[HSE06 on r2SCAN geometries] added Zn atom in a-WO₃, charge state +2, E_F at midgap, averaged over the lowest-energy site of each cell (remark: not checked against measurements; a learned potential made the glass; the glass settled further in some cells): insertion energy relative to an isolated Zn atom = -6.11 eV
[r²SCAN] AlTi [P4/mmm], interstitial Ar atom (Arᵢ), energetically preferred site, Ar surrounded by 1 Al and 4 Ti, off-site Al host atoms, with respect to gas-phase Ar (remark: not checked against measurements; run without spin, though r2SCAN would give the crystal moments): E_sol (no ZPE) = 8.52 eV, dissolution energy including zero-point vibrational energy = 8.58 eV
[PBEsol on r2SCAN geometries] ZrSi2 [Cmcm], Ge on Si's site, the lowest of the inequivalent sites, rich limits set by the pure elements or spontaneous vacancies, ignoring other compounds (remark: not checked against measurements): defect formation energy of dissolved Ge, Zr-rich chemical potentials, bulk Ge reference = -1.02 eV, defect formation energy of dissolved Ge, Si-rich chemical potentials, bulk Ge reference = 0.11 eV
[RPBE on rescaled r2SCAN geometries] Ti₂N [P4₂/mnm], Ar at a vacancy trap on the N sublattice, 6-fold Ti-coordinated Ar, E_f(V_N) included, relative to Ar(g) and removed N in its elemental phase (remark: not checked against measurements): E_sol (no ZPE) = 11.19 eV, heat of solution with the ZPE correction calculated in r2SCAN = 11.25 eV
[r²SCAN] TaB2 [P6/mmm], interstitial Sb (remark: not checked against measurements; the ideal crystal is unstable in this method): E_sol(Sb) vs. bulk Sb = 14.41 eV
[r2SCAN+rVV10 on rescaled r2SCAN geometries] Ti₂CN [I4₁/amd], B at a vacancy trap on the C sublattice, B adjacent to 6 Ti, counting the cost of creating the vacancy, α-rhombohedral boron as B source, pure C as sink for the removed atom (remark: not checked against measurements): E_sol (no ZPE) = 1.03 eV
[rev-vdW-DF2 on r2SCAN+rVV10 geometries] amorphous Y2Si2O7, one N2 molecule, at one cell's lowest site, centred 2.6 Å from the nearest atom of the undisturbed glass, closest contact N to O 2.52 Å (remark: not checked against measurements; a learned potential made the glass): E_sol (vs. free gas, < 0 if bound) = 0.35 eV
[optB86b-vdW on r2SCAN geometries] ZrB₂ [P6/mmm], Os-on-B substitution (Os_B), chemical potentials bounded by the elemental phases or spontaneous vacancy formation, competing compounds not considered (remark: not checked against measurements; may not be converged with the cell's size): defect formation energy of dissolved Os, Zr-rich chemical potentials, bulk Os reference = 4.89 eV, defect formation energy of dissolved Os, B-rich chemical potentials, bulk Os reference = 6.47 eV
[PBEsol on r2SCAN geometries] AlOs [Pm-3m], Re-on-Al substitution (Re_Al) (remark: not checked against measurements): solution energy of Re relative to bulk Re and bulk Al = 0.97 eV
[r²SCAN] IrSi [Pnma], Re-on-Si substitution (Re_Si) (remark: not checked against measurements): solution energy of Re relative to bulk Re and bulk Si = 3.15 eV
[optB86b-vdW on r2SCAN geometries] MoN [Pnma], interstitial Nb atom (Nbᵢ) (remark: not checked against measurements; the perfect host can distort, which makes this less sure; it pushes an atom of Mo off its site): E_sol(Nb) vs. bulk Nb = 6.86 eV
[RPBE on r2SCAN geometries] Mo₂C [Pbcn], Fe-on-C substitution (Fe_C) (remark: not checked against measurements): solution energy of Fe relative to bulk Fe and diamond = 3.94 eV